Calculated properties

| Crystal | Symmetry | Case | lab value | Functional | Remark | E_surf [J m-2] |
|---|---|---|---|---|---|---|
| (110) monoclinic Ir2CoGe4 surface | C2/m | 9.8 Å film | - | r2SCAN+rVV10 | doubtful: it includes the strain energy of another functional's geometry | 1.81 |
| (101) tetragonal Zr4NbGa3 surface | I4/mcm | 4.7 Å film | - | r2SCAN | - | 1.78 |
| (10-10) hexagonal Ag2V3S6Te surface | P-62m | 14.1 Å film | - | r2SCAN | - | 0.98 |
| Pb5SSe2Te2 | I4mm | (010) surface, 9.3 Å film | - | PBEsol | - | 0.25 |
| (11-20) hcp tin surface | - | 10.1 Å film | Sn (I41/amd): mean surface energy 0.685 J/m² (solid-vapour, at the melting point) | rVV10 | doubtful: it includes the strain energy of another functional's geometry | 0.61 |
| (110) tetragonal CrMn2Si surface | P4/mmm | 7.9 Å film | - | MACE-MPA-0 (machine-learned potential) | - | 1.94 |
| (001) cubic CaPtP surface | P213 | 9.3 Å film | - | PET-OMat-S (machine-learned potential) | - | 0.95 |
| orthorhombic InI2 (indium diiodide) | Pnna | (001) surface plane, 11.0 Å film | - | PET-OMAD-S (machine-learned potential) | - | 0.04 |
| (11-20) hexagonal Hf4AuZnN2 surface | P-6m2 | 4.8 Å film | - | PBEsol | - | 2.02 |
| tetragonal Li2SnF6 (lithium hexafluorostannate) | P42/mnm | (001) surface plane, 9.2 Å film | - | r2SCAN | - | 0.31 |
| tetragonal Rb2CrCl4 (rubidium tetrachlorochromate(II)) | I4/mmm | (100) surface plane, 7.4 Å film | - | r2SCAN | - | 0.23 |
| (010) monoclinic TiCu3O4 surface | Cm | 4.4 Å film | - | HISS | doubtful: it includes the strain energy of another functional's geometry | 0.79 |
| (100) tetragonal CuHfP2 surface | P4/nmm | 10.6 Å film | - | r2SCAN | - | 1.40 |
| (11-20) hexagonal LiBa2AgP2 surface | P-6m2 | 6.7 Å film | - | r2SCAN | - | 0.81 |
| (11-20) rhombohedral Ba2AuP surface | R-3m | 18.5 Å film | - | HSE06 | - | 0.56 |
| (001) tetragonal CoCu2 surface | I4/mmm | 11.0 Å film | - | PBEsol | - | 1.84 |